formula & space group & theory & formation energy from the elements [eV per atom] \\
\hline
GaMn$_{2}$Na$_{2}$Te$_{5}$ & C2, monoclinic & r²SCAN & -0.6 \\
YGe$_{2}$N$_{3}$ & Cmce, orthorhombic & r²SCAN & -0.7 \\